[r²SCAN+U] monoclinic LiFeCr2O8 in C2/m, No. 12: heat of formation = -1.77 eV per atom
[r²SCANh] rhombohedral NaN3 in R-3m, No. 166: heat of formation = -0.10 eV per atom [measured: formation enthalpy 21.7 kJ/mol (298.15 K)]
[HSE] Si(BO3)Cl in P-3: calculated E_gap = 7.52 eV
[PBE+U] rhombohedral LiFeF6 in R-3, No. 148: heat of formation = -2.31 eV per atom
[r²SCAN] tetragonal EuMg2Ge2 in P4/mmm, No. 123: magnetic moment per atom = 0.00 μB per atom
[r²SCAN] tetragonal KCuH2 in I4/mcm, No. 140: volume per atom = 15.6 A^3/atom
[r²SCAN] wurtzite GaP in P63mc: heat of formation = -0.52 eV per atom [measured: GaP (cubic, F-43m): formation enthalpy -102.5 kJ/mol (298 K)]
[HSEsol] monoclinic KYCd2Te4 in C2/m, No. 12: magnetic moment per atom = 0.00 μB per atom
[r²SCAN] UHfTa2C4 in R-3m: heat of formation = -0.77 eV per atom
[r²SCAN] Li4WO5 in I4/m: density = 5.56 g/cm^3, energy above the convex hull of competing phases = 39 meV atom⁻¹, energy of cohesion = 5.20 eV per atom
[r²SCAN] orthorhombic MgMnVTe3 in Pmmn, No. 59: density = 5.76 g/cm^3, energy above the convex hull of competing phases = 42 meV atom⁻¹, energy of cohesion = 3.46 eV per atom
[HSE] rhombohedral Ba3Cr2O8 in R-3m, No. 166: calculated E_gap = 1.98 eV
[r²SCAN] EuSb2O4Cl in P4/mmm: density = 6.43 g/cm^3, energy above the convex hull of competing phases = 32 meV atom⁻¹, energy of cohesion = 4.47 eV per atom
[r²SCAN+rVV10] Bi2I3Cl3 in Fdd2: density = 4.98 g/cm^3, energy above the convex hull of competing phases = 25 meV atom⁻¹, energy of cohesion = 2.52 eV per atom
[r²SCAN] tetragonal TiAs2 in P4/nmm, No. 129: heat of formation = -0.63 eV per atom
[r²SCAN] monoclinic HfW2Te4S2 in Pm, No. 6: magnetic moment per atom = 0.00 μB per atom